Simulation summary

| Crystal | Case | Method | net number of unpaired electrons at 0.3 Å | net number of unpaired electrons at 0.35 Å | net number of unpaired electrons at 0.4 Å | net number of unpaired electrons at 0.45 Å | net number of unpaired electrons at 0.5 Å | net number of unpaired electrons at 0.6 Å |
|---|---|---|---|---|---|---|---|---|
| two-atom system of uncharged Sr and Sn in free space | most stable electronic state found within the spin-unrestricted approach | scalar-relativistic r2SCAN | 4 | 4 | 2 | 4 | 4 | 4 |